Calculated properties

* FePt₃Ni₄(010) surface in Immm, no. 71, 3.7 Å film: DFT-r2SCAN mean distance to the nearest neighbour 2.469 Å, distance between the film's outermost nuclei 2.142 Å, shortest distance between two atoms 2.424 Å
* FePtPdNi in R3m, (11-20) surface, 5.3 Å film: DFT-PBEsol mean distance to the nearest neighbour 2.488 Å, distance between the film's outermost nuclei 4.030 Å, shortest distance between two atoms 2.433 Å
* Fe₂Pd₈Ag, slab cut parallel to the (100) plane, about 13 Å thick (on the ordered crystal's own axes), with Ni for the outermost Fe: DFT-PBEsol mean distance to the nearest neighbour 2.580 Å, height between the outermost atoms 11.96 Å, distance from a replaced site to the nearest atom of the rest of the film 2.429 Å
* Nb3WMo2, (010) film, about 8 Å thick ({100} on the underlying tetragonal axes), with Ta for the outermost Mo: DFT-PBEsol mean distance to the nearest neighbour 2.632 Å, height between the outermost atoms 6.422 Å, distance from a replaced site to the nearest atom of the rest of the film 2.612 Å
* face-centered cubic Ag(311) surface, 4.9 Å film: DFT-r2SCAN mean distance to the nearest neighbour 2.788 Å, distance between the film's outermost nuclei 3.400 Å, shortest distance between two atoms 2.788 Å
* Sr₂CdAs₂(100) surface in Cmc2₁, no. 36, 6.6 Å film: DFT-HSE06 mean distance to the nearest neighbour 2.808 Å, distance between the film's outermost nuclei 5.053 Å, shortest distance between two atoms 2.590 Å
* Hf₅C₄N(100) surface in C2/m, no. 12, 9.4 Å film: DFT-r2SCAN mean distance to the nearest neighbour 2.160 Å, distance between the film's outermost nuclei 8.055 Å, shortest distance between two atoms 2.077 Å
* TaW₆(101) surface in I4/mmm, no. 139, 9.4 Å film: DFT-r2SCAN mean distance to the nearest neighbour 2.650 Å, distance between the film's outermost nuclei 8.644 Å, shortest distance between two atoms 2.584 Å